DFT results

| Compound | Symmetry | Method | Compression modulus [GPa] | observed |
|---|---|---|---|---|
| WPd2Ag | P4/mmm | HISS | 179 | - |
| Pd2Au2Zn | Fmmm | PBEsol | 177 | - |
| ZrAg2In | Fm-3m | PET-OMAD-S (machine-learned potential) | 108 | - |
| Ag2CdSnTe3Se | Cm | PET-OMat-S+D3(BJ) (machine-learned potential) | 41 | - |
| Ti5Pd | Cmmm | EAM (force field) | 126 | - |
| Ba2NiSbO6 | Fm-3m | PET-OMAD-S (machine-learned potential) | 143 | - |
| V | Im-3m | PBEsol | 196 | bulk modulus = 161.9 GPa (298 K) |
| LuS2 | C2/m | MACE-MPA-0+D3(BJ) (machine-learned potential) | 86 | - |
| Ca2PdAu | Cmmm | HSE06 | 51 | - |
| La2PdRh | Pm | MACE-MPA-0 (machine-learned potential) | 66 | - |
| Ca3ZnN | Pm-3m | PBEsol | 51 | - |
| SrMgZn3O5 | Cm | rigid-ion Morse (force field) | 106 | - |